DFT results

formula & space group & case & method & remark & result \\
\hline
β-Si$_{3}$N$_{4}$(0001) surface with 6.0 OH groups and 6.0 NH groups per nm² & - & etch step (*N)2(*NH)Si(OH) + HF(g) → (*N)2SiF(OH)···*NH2 (HF adding across the Si-N back bond (to *NH)), 1.50 nm² surface cell & transition-state theory on HSE06-D3(BJ)//r²SCAN+rVV10 & r2SCAN+rVV10 missed its lab check on barriers; the surface is metastable, as it has a lower form & decadic logarithm of the barrier-crossing frequency per vacant site in s⁻¹ from the gas at 1 Torr and 25 °C -11.0; decadic logarithm of the barrier-crossing frequency per vacant site in s⁻¹ from the gas at 1 Torr and 250 °C -5.3; decadic logarithm of the barrier-crossing frequency per vacant site in s⁻¹ from the gas at 1 Torr and 600 °C -2.2; log base 10 of the per-second reaction rate constant of the adsorbed species at 25 °C -9.1; log base 10 of the per-second reaction rate constant of the adsorbed species at 250 °C 0.1; log base 10 of the per-second reaction rate constant of the adsorbed species at 600 °C 5.0 \\
CoSi & P213 & F on Si's site & r²SCAN + defect scattering theory & not checked against measurements; only the initial slope, as a whole at.% may add far less; may not be converged with the cell's size; it's magnetic in only some functionals & specific residual resistivity (dilute limit) 1940 μΩ cm per at.% \\
reaction HF* → F* + H* on Si-terminated tetragonal MoSi2(112) precovered with 14.5 F per nm² & - & surface cell area 1.24 nm² & harmonic transition-state theory on optB88-vdW//rev-vdW-DF2 & the same calculation in rev-vdW-DF2 missed its lab check on clean surfaces' barriers; the surface itself rearranges; the layer has a lower arrangement that the search missed; the layer rearranges into a higher form than its reference, and a lower one may exist; may include a further rebuilding of the surface & log10 of the site-normalized backward rate constant in s⁻¹ at unit coverages, 300 °C -4.3 \\
anatase titania & No. 141 & substitutional Mg impurity at the Ti site (Mg$_{\mathrm{Ti}}$), minimum-energy configuration at every charge state & HSE06 hybrid DFT & not checked against measurements & lowest diagonal component of the elastic dipole tensor in its principal axes, for charge state -2 and a Fermi level at the valence band edge (positive if it swells the crystal) 1.7 eV; second-largest principal value of the elastic dipole tensor P$_{ij}$ at q = -2 with the Fermi level at the valence band edge (positive sign for expansion) 9.1 eV; most positive principal value of the elastic dipole tensor for charge state -2, Fermi level pinned at the VBM (positive for an expansive defect) 9.1 eV \\
hydrolytic cleavage of the silicon–nitrogen bond of the SiCN model compound Si(CH$_{3}$)(NH$_{2}$)$_{2}$-NHSiH$_{3}$ by H2O in an aqueous medium & - & associative reaction in pure water with 3 more waters included explicitly & ωB97M-V/SMD//B3LYP-D4 & this method missed its lab check & Gibbs energy change ΔG for forming the prereaction complex from the separated reactants at 25 °C 12.7 kJ/mol; Gibbs free energy of the first transition state (Si-O bond formation) relative to the separated reactants at 25 °C 76.5 kJ/mol; G(first intermediate, adduct) − G(separated reactants) at 25 °C -2.4 kJ/mol; Gibbs free energy change from the isolated reactants to the second transition state (hydrogen transfer) at 25 °C 43.4 kJ/mol; Gibbs free energy of the second intermediate (adduct) relative to the separated reactants at 25 °C 32.1 kJ/mol; ΔG(separated reactants → adduct IM3) at 25 °C 19.0 kJ/mol \\
the gas-phase dissociation YCl2 → YCl + Cl & - & - & B2GP-PLYP-D3(BJ)//ωB97X-D3(BJ) & not checked against measurements & bond dissociation energy at 0 K 4.94 eV \\
Ge(110) whose top-layer Ge atoms each carry one H & - & etch step (*Ge)GeF3 + HF(g) + NH3(g) → *GeH + GeF4(g) + NH3(g) (HF breaking the last Ge-Ge back bond, with NH3 as the proton's relay; once the site has reacted with 2 HF), 1.36 nm² surface cell & ωB97M-V//r²SCAN+rVV10 & r2SCAN+rVV10 missed its lab check on barriers; a higher saddle may lie on the way; a lower path may exist; the saddle covers only a later part of the step; the saddle covers only part of the step & reverse activation barrier relative to the adsorbed products 0.78 eV \\
fully H-covered Si(110) surface (one terminal H per first-layer Si) & - & band of the bend of SiH bonded to three Si (2 modes per cell) at the reacting site before the step Si-H* + HfCl4 → Si-HfCl3* + HCl, cell area 1.3 nm² & r²SCAN+rVV10 & - & harmonic band position averaged over modes with intensities as weights 629 1/cm; harmonic frequency with H replaced by D 470 1/cm \\